## Ir atom inserted into amorphous Ta$_{3}$N$_{5}$, charge +3 e, most stable site in each amorphous cell, cell-averaged
r2SCAN results
remark: this method missed its lab check; a learned potential made the glass
nearest-neighbour distance from Ir: 1.96 angstrom

## an extra Ir atom in amorphous Na2Si2O5, charge +2, mean over cells' lowest sites
r2SCAN results
remark: this method missed its lab check; a learned potential made the glass
nearest-neighbour distance from Ir: 1.98 angstrom

## added Ir atom in a-Si:H (H content 10 at.%), charge -1 e, most stable site in each amorphous cell, cell-averaged
r2SCAN results
remark: this method missed its lab check; a learned potential made the glass
nearest-neighbour distance from Ir: 2.28 angstrom

## Ir atom inserted into amorphous LaAlO$_{3}$, charge +1 e, most stable site in each amorphous cell, cell-averaged
r2SCAN results
remark: this method missed its lab check; a learned potential made the glass
nearest-neighbour distance from Ir: 2.02 angstrom